Simulation summary

| compound | symmetry | system | method | remark | result |
|---|---|---|---|---|---|
| MoMnF5 | C2/c | - | DFT-PBEsol | - | largest on-site spin moment 4.491 μB |
| kotulskite (palladium monotelluride) | - | neutral interstitial Pd (Pd_{i}), Te-rich case, periodic cell with 32 atoms | SevenNet-l3i5 (machine-learned potential) | - | energy of formation 1.09 eV |
| Ba2IrGaN | P4/mmm | - | TM | doubtful: it includes the strain energy of another functional's geometry | ΔEf -0.38 eV per atom |
| Cu2SnCl6 | R-3 | sheet, 2 layers | vdW-DF-cx | - | hole effective mass (harmonic mean over directions) 1.976 mₑ |
| InGaAlN2P | C2 | - | DFT-HSE06 | doubtful: it includes the strain energy of another functional's geometry | enthalpy of mixing ΔH_mix from the Imm2 end members Ga2AlN2P and In2AlN2P 4.446 meV/atom |
| Fe3B (triiron boride) | Pnma | (0 1 0)-oriented surface, 9.8 Å thick film | DFT-HSE06 | doubtful | workfunction 3.54 eV |
| Ga2AlB2P5 | Cm | (0 1 0)-oriented surface, 3.5 Å thick film | DFT-HSE06 | - | ionization potential (IP) 6.09 eV |
| cubic perovskite BaFeO3 | - | Sb at the Fe position (Sb_{Fe}), 1 out of 7 | DFT-r2SCAN | - | D(E) averaged from about 0.4 eV below to about 0.4 eV above EF 0.120 states/eV per atom; spin polarisation of the electronic states near the Fermi level 55.28 %; M_tot per cell 25 μB; largest on-site spin moment 3.425 μB |